[LAK on r2SCAN geometries] InGaZnO4 in the amorphous phase, O atom (bonded to 1 Ga and 3 Zn; 3.22 Å from the defect) at interstitial H (charge +1; as a hydroxyl; nearest metals Ga at 2.3 Å, Zn at 2.4 Å, Zn at 2.6 Å, In at 2.8 Å and In at 2.8 Å) (remark: such values missed their lab check; a learned potential made the glass; includes a lasting rearrangement of the glass): quadrupole coupling C_Q of ¹⁷O = -3.68 MHz
[HSE06 on r2SCAN geometries] amorphous In-Ga-Zn-O (In:Ga:Zn = 2:1:1), O atom (bonded to 2 In, 1 Ga and 1 Zn; 2.88 Å from the defect) at interstitial H (charge -1; as H on metal; nearest metals In at 1.8 Å, Ga at 2.6 Å, Zn at 2.7 Å, Zn at 2.7 Å and In at 2.7 Å) (remark: such values missed their lab check; a learned potential made the glass; usually not the lowest form at this charge; includes a lasting rearrangement of the glass; the sign means little, as η is near 1): quadrupole coupling C_Q of ¹⁷O = -2.96 MHz
[HSE06 on r2SCAN geometries] amorphous In-Ga-Zn-O (In:Ga:Zn = 1:2:1), O atom (bonded to 3 Ga; 3.50 Å from the defect) at an O vacancy (charge +2; the missing O was bonded to 2 Ga and 1 Zn; nearest metals Zn at 2.2 Å, Ga at 2.3 Å, Ga at 2.6 Å, Zn at 3.3 Å and Zn at 3.5 Å) (remark: such values missed their lab check; a learned potential made the glass): quadrupole coupling C_Q of ¹⁷O = 6.21 MHz
[HSE06 on r2SCAN geometries] amorphous indium gallium oxide with an atomic In:Ga ratio of 1:1, O atom (bonded to 2 In and 1 Ga; 2.86 Å from the defect) at an O vacancy (charge 0; the missing O was bonded to 1 In and 2 Ga; nearest metals Ga at 1.4 Å, Ga at 1.6 Å, In at 2.6 Å, In at 3.8 Å and In at 3.9 Å) (remark: such values missed their lab check; a learned potential made the glass): quadrupole coupling C_Q of ¹⁷O = 4.09 MHz